Simulation summary

We ran GGA-PBEsol on interphase-boundary diffusion of N along coincidence-matched Ir(111)/Al-terminated α-Al<sub>2</sub>O<sub>3</sub>(0001) (surface cell ratio 3:1, misorientation 30°, ε1 = -1.1% and ε2 = -1.1% in Al<sub>2</sub>O<sub>3</sub>) (remark: the same calculation in r2SCAN missed its lab check; an idealized interface; the cell's two interfaces act on each other across the thin layer) and found that its migration barrier of the interstitial N (along [-101]) is 1.19 eV and its migration barrier of the interstitial N (along [1-21]) is 1.19 eV. We ran RPBE on nitrogen diffusion along the CSL heterointerface of Cu(111) and β-phase Si<sub>3</sub>N<sub>4</sub>(0001) (surface cell ratio 9:1, misorientation 0°, ε1 = -0.3% and ε2 = -0.3% in Si<sub>3</sub>N<sub>4</sub>) (remark: the same calculation in r2SCAN missed its lab check; an idealized interface) and found that its migration barrier of the interstitial N (along [-101]) is 1.96 eV and its migration barrier of the interstitial N (along [1-21]) is 1.96 eV. We ran RPBE on N diffusion along the Σ5 (001) twist grain boundary in fcc Ir (remark: the same calculation in r2SCAN missed its lab check) and found that its migration barrier of the interstitial N (along [310]) is 1.58 eV and its migration barrier of the interstitial N (along [-130]) is 1.58 eV. When bcc Mo Σ9 (221)[1-10] symmetric tilt grain boundary, N diffusion is calculated with r²SCAN (remark: this method missed its lab check), the migration barrier of the interstitial N (along [1-10]) is 1.32 eV and the migration barrier of the interstitial N (along [11-4]) is 2.12 eV.